First-principles data

1. tantalum chromium niobium carbide (Ta2Cr3NbC6) (space group #47), uniaxially strained by +0.75% along [010]: PBEsol volume 10 Å³ per atom
2. Mg-Pt compound MgPt (space group #166): PBEsol volume 16 Å³ per atom
3. Hf2NS (space group #25): PBE volume 15 Å³ per atom
4. tantalum niobium phosphide (TaNbP2) (space group #7), (001) biaxial strain, ε = -2%: PET-OMat-S+D3(BJ) (machine-learned potential) volume 15 Å³ per atom